At the LAK on r2SCAN geometries level, a Zn atom (neighbours O at 1.99, 1.99, 2.12 and 2.41 Å; H at 1.69 Å; nearest metal In at 2.97 Å; 1.69 Å from the defect) at interstitial H (charge -1; as H on metal; nearest metals Zn at 1.7 Å, Zn at 1.9 Å, In at 2.3 Å, Zn at 2.5 Å and Zn at 3.1 Å) in non-crystalline In–Ga–Zn oxide with [In]:[Ga]:[Zn] = 5:1:6 (remark: such values missed their lab check; a learned potential made the glass; usually not the lowest form at this charge; includes a lasting rearrangement of the glass) shows a quadrupole coupling C_Q of ⁶⁷Zn of 22.5 MHz and a field-gradient asymmetry η of 0.81.

At the PBEsol ΔSCF on HSE06 geometries level, a Si atom (bonded to 1 H at 1.48 Å, 2 O at 1.64 to 1.65 Å and 1 Si at 2.31 Å; bonded to the added H; 0.2 Å into the Si0.75Ge0.25 from the interface) at interstitial H (charge 0; spin moment 1 μB; 0.6 Å into the amorphous SiO2 from the interface) in a stack of SiO2 on Si0.75Ge0.25(001) strained to Si (remark: atoms' shifts narrowly missed their lab check; one small model of the interface; the alloy is an ordered stand-in; the mean of any spin-split line; includes a wider rearrangement of the stack; the frozen core made Si's shifts 12% too large in test molecules) shows a core-level Si 2p binding-energy shift (relative to the mean line inside the Si0.75Ge0.25 without the defect) of 1.72 eV.